Computed values

Mn$_3$ZnS$_2$Te$_2$ in Pm, monoclinic by HLE16 → net moment 0.00 μB per atom